DFT results

A15 PbNb3 (Pm-3n, #223), point defect H_i[0], 32 atoms per supercell by DFT (PBE) => largest shift of a host atom 0.112 Å
Ti2SiGe (C2/m, #12) by DFT (r2SCAN) (remark: doubtful: it includes the strain energy of another functional's geometry) => formation energy -0.50 eV/atom
wurtzite mercury telluride(10-10) (P6_3mc, #186), 12.0 Å thick by CHGNet 0.3.0 (machine-learned potential) => surface energy 0.01 J/m2
indium sulfide(0001) (R-3c, #167), 8.8 Å thick by PET-OMAD-S+D3(BJ) (machine-learned potential) => surface energy 0.34 J/m2
GaB2P3 (I-4m2, #119), point defect Si_P (next to 2 B), on 1 of 15 sublattice sites by DFT-LDA (remark: doubtful: it includes the strain energy of another functional's geometry) => substitution energy 1.02 eV
yttrium tritelluride (Cmcm, #63), 2D sheet, number of layers: 1 by PBE+D3(BJ) => formation energy -0.90 eV/atom
NbHf2TaSi4 (Pmmm, #47) by PET-OMAD-S (machine-learned potential) => volume 16.3 Å³/atom
CdGeBr6, 2D sheet by DFT (PBE) (remark: doubtful) => hole mass (harmonic mean over directions) 1.547 m_e